With RPBE//r²SCAN+rVV10, we obtain for the etch step (*Si)2SiCl2 + HCl(g) → (*Si)SiCl3 + *SiH (HCl breaking the Si-Si back bond; once the site has reacted with 1 Cl2) on Si(100)-(2×1), with one Cl on each dimer atom (1.18 nm² cell) (remark: r2SCAN+rVV10 missed its lab check on barriers; includes the strain of a crowded layer) an intrinsic barrier from the adsorbed state of 1.99 eV, an ETS − E_separated reactants of 2.07 eV, an Ea,rev of 2.44 eV and an overall energy barrier (largest energy rise from any state to any later state) of 2.07 eV.

With ωB97M-V//r²SCAN+rVV10, we obtain for the reaction O-H* + HfCp2Me2 → O-Hf(C5H5)Me2* + CpH (HfCp2Me2 = bis(cyclopentadienyl)dimethylhafnium) on hydroxylated monoclinic ZrO2(-111), with 4.5 bridging OH per nm² (1.33 nm² cell) (remark: r2SCAN+rVV10 missed its lab check on barriers; a lower path may exist; includes a rearrangement of the surface) a transition-state energy relative to the adsorbed state of 0.96 eV.

With ωB97M-V//r²SCAN+rVV10, we obtain for the reaction Ge2H6(g) → GeH3* + GeH3* (dissociative adsorption; GeH3 goes to the Si atom and GeH3 to the Ge atom) at the two atoms of one dimer (bare Si and bare Ge) on otherwise H-covered Si(001)-2×1 (2.36 nm² cell) (remark: r2SCAN+rVV10 missed its lab check on barriers; a lower path may exist) a forward reaction barrier from the adsorbed state of 0.93 eV, an ETS − E(separated reactants) of 0.29 eV and an overall activation energy, largest rise from any state to a later one of 0.93 eV.

Calculations on the reaction SiMe3(NHSiMe3) → hmds* + H* (by N-H scission; SiMe3(NHSiMe3) = hexamethyldisilazane) on bare Cu(111) (0.88 nm² cell) with rev-vdW-DF2//r²SCAN+rVV10 (remark: r2SCAN+rVV10 missed its lab check on barriers; crowded by its periodic images) yield a transition-state energy relative to the adsorbed state of 1.85 eV and an energy of the transition state with respect to the separated reactants of 1.21 eV.

Calculations on the etch step CCl4(g) → CCl3 (near the surface, with no covalent bond to it) + Cl (on 1 Hf), where the CCl3 is held as a cation (CCl4 breaking its C-Cl bond) on amorphous HfO2 at zero adsorbate coverage (1.19 nm² cell) with rev-vdW-DF2//r²SCAN+rVV10 (remark: not checked against measurements; one patch of a glass that a learned potential made) yield an intrinsic barrier from the adsorbed state of 0.45 eV, an ETS − E_separated reactants of -0.28 eV, an Ea,rev of 0.05 eV and an overall energy barrier (largest energy rise from any state to any later state) of 0.45 eV.

With r²SCAN+rVV10, we obtain for the reaction O-Zr(C5H5)(NMe2)2* + H → O-Zr(C5H5)(NMe2)(NMeCH2)* + H2 (hydrogen abstraction by a radical; following O-H* + ZrCp(NMe2)3 → O-Zr(C5H5)(NMe2)2* + HNMe2; the grafted Zr is bonded to one O of the surface) on (101) surface of α-cristobalite SiO2 with 4.9 Q³ silanols per nm² (1.63 nm² cell) (remark: not checked against measurements) a barrier height ΔE‡ referenced to the adsorbed reactant state of 0.00 eV, a barrier height measured from the separated reactants of -0.07 eV, a backward activation energy from the adsorbed product complex of 0.71 eV and an overall barrier for reaction and desorption, taken as the largest uphill energy difference from any earlier to any later state of 0.05 eV.

Calculations on the reaction triazole* → triazole at a full inhibitor layer of 1,2,4-triazole (bound by triazole + OH* → C2H2N3* + H2O; 2.7 per nm²) on amorphous Al2O3 with 7.2 OH per nm² (1.11 nm² cell) with optB88-vdW//r²SCAN+rVV10 (remark: r2SCAN+rVV10 missed its lab check on layers' densities and losses; one patch of a glass that a learned potential made; the saddle may be that of another motion; the slab has a lower form) yield a reaction barrier of 0.88 eV.

Calculations on the reaction Ru(chd)(CO)3 → Ru(chd)(CO)2* + CO* (Ru(chd)(CO)3 = tricarbonyl(1,3-cyclohexadiene)ruthenium) at a full inhibitor layer of pyridine (bound by pyridine → C5H4N* + ½ H2; 4.5 per nm²) on bare TiN(100) (1.78 nm² cell) with optB88-vdW//r²SCAN+rVV10 (remark: not checked against measurements; a higher saddle may lie on the way; from a constrained structure, not a true saddle; its electronic state is in doubt) yield a transition-state energy relative to the adsorbed state of 2.17 eV.

With r²SCAN+rVV10, we obtain for the reaction Mo(CO)6 → Mo(CO)5* + CO* (dissociative adsorption) on adsorbate-free Al(111) (1.10 nm² cell) (remark: this method missed its lab check on barriers) a forward reaction barrier from the adsorbed state of 0.77 eV, an ETS − E(separated reactants) of 0.41 eV, a reverse reaction barrier of 1.03 eV and an overall activation energy, largest rise from any state to a later one of 0.77 eV.

With PBE0-D3(BJ) on r²SCAN+rVV10 geometries, we obtain for the reaction Si-H + HF → Si-F + H2 of one molecule with one Si-H bond in a-SiCN:H with 39 at.% H (modeled as Si36N22C28H54) (at the bond with the lowest transition state found) (remark: barely checked against measurements; the glass is a bond-switching model; probably about 0.2 eV too low, to judge by coupled cluster on molecules) an activation energy Ea from the lowest-energy pre-reaction state at the bond of 1.09 eV.

With HSE06-D3(BJ)//r²SCAN+rVV10, we obtain for the reaction SiH4(g) → SiH3* + H* (dissociative adsorption; SiH3 goes to the Sn atom and H to the Ge atom) at neighbouring atoms of two dimers in one row (bare Ge and bare Sn) on clean Ge(001)-2×1 (2.56 nm² cell) (remark: r2SCAN+rVV10 missed its lab check on barriers) a forward reaction barrier from the adsorbed state of 0.86 eV, an ETS − E(separated reactants) of 0.38 eV, a reverse reaction barrier of 1.37 eV and an overall activation energy, largest rise from any state to a later one of 0.86 eV.

Calculations on the reaction PH3(g) → PH2* + H* (dissociative adsorption) at the two atoms of one dimer (bare Ge and bare Ge) on 2×1-reconstructed clean Ge(001) surface at −3.0% biaxial in-plane strain (2.41 nm² cell) with RPBE//r²SCAN+rVV10 (remark: r2SCAN+rVV10 missed its lab check on barriers) yield a forward reaction barrier from the adsorbed state of 0.93 eV, an ETS − E(separated reactants) of 0.56 eV and a reverse reaction barrier of 1.32 eV.

With r²SCAN+rVV10, we obtain for the reaction MoO2Cl2 → MoO2Cl* + Cl* (dissociative adsorption) on adsorbate-free Nb(110) (1.23 nm² cell) (remark: this method missed its lab check on barriers; a lower path may exist; no saddle was found) an E_act, measured from the start of the reaction coordinate of 0.00 eV.

With optB88-vdW//r²SCAN+rVV10, we obtain for the reaction O-H* + HfCl4 → O-HfCl3* + HCl on amorphous TiO2 with 4.1 OH per nm² (1.46 nm² cell) (remark: r2SCAN+rVV10 missed its lab check on barriers; one patch of a glass that a learned potential made) a transition-state energy relative to the adsorbed state of 0.57 eV and an energy of the transition state with respect to the separated reactants of -1.38 eV.

Calculations on the reaction BuCCH → C6H9* + H* (by C-H scission, opening one of the surface's Si-N bonds; BuCCH = 1-hexyne) on amorphous Si3N4 surface with 4.3 NH2 nm⁻² and 4.3 NH nm⁻² (1.16 nm² cell) with r²SCAN+rVV10 (remark: this method missed its lab check on barriers; its edge-sharing tetrahedra may be unusually reactive; one patch of a glass that a learned potential made; the slab has a lower form) yield a transition-state energy relative to the adsorbed state of 1.61 eV and an energy of the transition state with respect to the separated reactants of 0.82 eV.

Calculations on the etch step NF3(g) → F (on 1 In) + NF2 (on 1 P) (NF3 breaking its N-F bond) on bare InP(110) (1.47 nm² cell) with r²SCAN+rVV10 (remark: not checked against measurements) yield an intrinsic barrier from the adsorbed state of 0.08 eV, an ETS − E_separated reactants of -0.19 eV, an Ea,rev of 1.97 eV and an overall energy barrier (largest energy rise from any state to any later state) of 0.08 eV.

With HSE06-D3(BJ)//r²SCAN+rVV10, we obtain for the reaction Bi (second layer) + Ge (top layer) → Bi (top layer) + Ge (second layer) (direct exchange between the top two layers; the two bonded atoms swap places directly, with no adatom or vacancy to help) on clean Si(001)-2×1, with its top layer of Ge (2.36 nm² cell) (remark: not checked against measurements; its electronic state is in doubt) an activation energy Ea of 0.83 eV and a reverse reaction barrier of 1.91 eV.

With rev-vdW-DF2//r²SCAN+rVV10, we obtain for the etch step *RuCl3 + *Cl → RuCl4(g) (the Ru is an adatom, and takes Cl from the terrace) on Ru(0001) with 4.0 Cl/nm² on the terrace (1.01 nm² cell) (remark: not checked against measurements; a lower path may exist; its electronic state is in doubt; the saddle may be that of another motion) an energy barrier of 0.11 eV and a backward barrier from the adsorbed product state of 0.37 eV.

Calculations on the etch step CH3Cl(g) → CH3 (on 1 Si) + Cl (on 1 Si) (CH3Cl breaking its C-Cl bond) on NiSi(010) surface without adsorbates (Pnma indexing, shortest axis b) (1.13 nm² cell) with r²SCAN+rVV10 (remark: not checked against measurements; a structure isn't fully relaxed; the surface is metastable, as it has a lower form) yield an intrinsic barrier from the adsorbed state of 0.77 eV, an ETS − E_separated reactants of 0.18 eV, an Ea,rev of 3.22 eV and an overall energy barrier (largest energy rise from any state to any later state) of 0.77 eV.

Calculations on the reaction SiHCl(g) + H* → SiH2Cl* (insertion in a surface bond) at a surface Si atom on H-covered 4H-SiC(11-20) (1.07 nm² cell) with HSE06-D3(BJ)//r²SCAN+rVV10 (remark: not checked against measurements) yield a forward reaction barrier from the adsorbed state of 0.34 eV, an ETS − E(separated reactants) of -0.63 eV and a reverse reaction barrier of 1.66 eV.

With HSE06-D3(BJ)//r²SCAN+rVV10, we obtain for the reaction GeH4(g) → GeH3* + H* (dissociative adsorption) at the two atoms of one dimer (bare Si and bare Si) on clean Si(001)-2×1 having a lone tin atom in the subsurface position just under the site (2.36 nm² cell) (remark: r2SCAN+rVV10 missed its lab check on barriers) a forward reaction barrier from the adsorbed state of 0.30 eV, an ETS − E(separated reactants) of -0.19 eV and a reverse reaction barrier of 2.25 eV.

With rev-vdW-DF2 on r²SCAN+rVV10 geometries, we obtain for the reaction Zn-O + H2O → Zn-OH + H-O of one molecule with one Zn-O bond in amorphous InGaZnO4 (at the bond with the lowest transition state found) (remark: barely checked against measurements; a learned potential made the glass; probably about 0.2 eV too low, to judge by coupled cluster on molecules; the search is unsure in glasses with a metal; the molecule may have easier ways to react; the attacked bond doesn't fully break; includes the molecule's move from another atom, where it may react more easily) an activation energy Ea from the lowest-energy pre-reaction state at the bond of 0.37 eV.

With rev-vdW-DF2//r²SCAN+rVV10, we obtain for the reaction HfCp2Cl2 → Hf(C5H5)2Cl* + Cl* (HfCp2Cl2 = dichlorobis(cyclopentadienyl)hafnium) on amorphous WO3 with 4.1 OH per nm² (a model of tungsten's native oxide) (1.46 nm² cell) (remark: r2SCAN+rVV10 missed its lab check on barriers; a lower path may exist; one patch of a glass that a learned potential made) a transition-state energy relative to the adsorbed state of 0.39 eV and an energy of the transition state with respect to the separated reactants of -0.50 eV.

Calculations on the reaction 2 Sb (top layer) → Sb2(g) + a dimer vacancy (desorption of a group V dimer) at the two atoms of one dimer (bare Sb and bare Sb) on clean 2×1 Ge(001) with all top-layer sites occupied by antimony (2.56 nm² cell) with RPBE//r²SCAN+rVV10 (remark: not checked against measurements; for the first to leave a perfect terrace; no saddle was found) yield an activation energy Ea of 3.15 eV.

With PBE0-D3(BJ) on r²SCAN+rVV10 geometries, we obtain for the reaction Si-N + HF → Si-F + H-N of one molecule with one Si-N bond in a-SiCN:H with 21 at.% H (modeled as Si46N32C26H28) (at the bond with the lowest transition state found) (remark: barely checked against measurements; the glass is a bond-switching model; this glass's gap and easiest reactions may be those of defects; probably about 0.2 eV too low, to judge by coupled cluster on molecules) an activation energy Ea from the lowest-energy pre-reaction state at the bond of 0.27 eV.

Calculations on the reaction Si(OH)(OtBu)3 → Si(OtBu)3* + OH* (Si(OH)(OtBu)3 = tris(tert-butoxy)(hydroxy)silane) on bare molybdenum(110) (1.12 nm² cell) with rev-vdW-DF2//r²SCAN+rVV10 (remark: r2SCAN+rVV10 missed its lab check on barriers; crowded by its periodic images; the adsorbed molecule has a nearly broken bond) yield a transition-state energy relative to the adsorbed state of 0.01 eV.

With rev-vdW-DF2//r²SCAN+rVV10, we obtain for the reaction Mo(NMe2)4 → Mo(NMe2)3* + NMe2* (Mo(NMe2)4 = tetrakis(dimethylamido)molybdenum) on bare platinum(111) (1.07 nm² cell) (remark: r2SCAN+rVV10 missed its lab check on barriers; a higher saddle may lie on the way; crowded by its periodic images; its electronic state is in doubt; other bonds change too) a transition-state energy relative to the adsorbed state of 0.61 eV and an energy of the transition state with respect to the separated reactants of -2.91 eV.

Calculations on the reaction O-H* + ZnMe2 → O-ZnMe* + CH4 (first ligand exchange) on hydroxylated In2O3 (bixbyite) (111), 3.4 bridging OH/nm^2 (1.78 nm² cell) with r²SCAN+rVV10 (remark: this method missed its lab check on barriers) yield an activation barrier relative to an intermediate of 0.85 eV, an ETS − E(separated reactants) of -0.28 eV, a backward barrier from the adsorbed products of 0.80 eV and an energetic span of the reaction path, desorption included (largest rise from any state to a later one) of 0.85 eV.

With r²SCAN on r²SCAN+rVV10 geometries, we obtain for the reaction Si-OH + NH3 → Si-NH2 + H2O of one molecule with one Si-OH bond in amorphous Si36O75H6 cell representing SiO2 with one OH per six silicon atoms (at one 1.61 Å bond picked for a low transition state, with the attacked Si bonded to 4 O, and the leaving O to 1 H and 1 Si at an angle of 125° to the bond) (remark: barely checked against measurements; the glass is a bond-switching model; other bonds change too; probably about 0.2 eV too low, to judge by coupled cluster on molecules; includes the molecule's move from another atom, where it may react more easily) an activation energy Ea from the lowest-energy pre-reaction state at the bond of 1.24 eV.